DFT results

Q: What does r2SCAN meta-GGA give for ordered Hf0.5Zr0.5Re [Fm-3m]?
A: The theoretical Eg is 0.00 eV.

Task: estimate the r2SCAN meta-GGA result for SrPdAs [P63/mmc].
Answer: density 6.28 g/cm^3, E_compound − E_competing phases -47 meV per atom, cohesive energy of the solid 4.00 eV atom⁻¹ and electronic density of states at the Fermi level N(EF) 0.60 per eV per atom

Task: estimate the r2SCAN meta-GGA result for C_i in ScNi3As2 [C2/m].
Answer: E_bind (single C interstitial) -1.90 eV, relaxation volume of one C interstitial 9.8 Å^3 and net cell magnetic moment change ΔM for one added C atom 0.00 Bohr magnetons

Task: estimate the r2SCAN meta-GGA result for Hf2Ta3Si4 [Pnma].
Answer: bulk modulus B 195 GPa

Q: What does r2SCAN meta-GGA give for LiBiSiO4 (010) [Pnma]?
A: The surface formation energy is 0.53 J/m^2.

Task: estimate the r2SCAN meta-GGA result for CrB2 (01-15) [R-3m].
Answer: surface formation energy 2.72 J/m^2

Q: What does r2SCAN+rVV10 give for Cd4BeSe5 [I-4]?
A: The theoretical Eg is 1.48 eV.

Q: What does r2SCAN meta-GGA give for CuMg7(O2)8 [P-1]?
A: The bulk modulus B is 144 GPa.

Task: estimate the r2SCAN+U result for Sr2GdMoO6 [P21/c].
Answer: E_form -3.03 eV atom⁻¹

Q: What does LDA against the same mixture relaxed again give for Ti2NbGe2 [P4/mbm] (compare: mixture)?
A: The formation energy with respect to competing phases (LDA) is 15 meV per atom.

Q: What does r2SCAN meta-GGA give for Hf3SiC2 [P63/mmc]?
A: The total magnetic moment per atom is 0.00 μB per atom.

Q: What does DFT (PBEsol) give for Zr3SiO (130) [Cmcm]?
A: The WF is 3.67 eV.